Calculated properties

[DFT (r2SCAN)] SiC (F-43m), Si interstitial at the Si-terminated core of the Lomer dislocation (pure edge), Burgers vector 1/2⟨110⟩, line along ⟨110⟩, glide plane (001), core structure: 5/7 ring, one defect per 12.3 Å of line (remark: this method missed its lab check in Si; an electronic state is unsure; the crystal between the cell's cores is strongly sheared): binding energy to the dislocation (positive = attractive) for a mid-gap Fermi level, charge state +1 at the core and +3 in the bulk = 6.24 eV, E_b to the dislocation (q = +2, E_b > 0 attractive) = 6.13 eV, E_b to the dislocation (q = +1, E_b > 0 attractive) = 7.29 eV, E_b to the dislocation (q = 0, E_b > 0 attractive) = 7.68 eV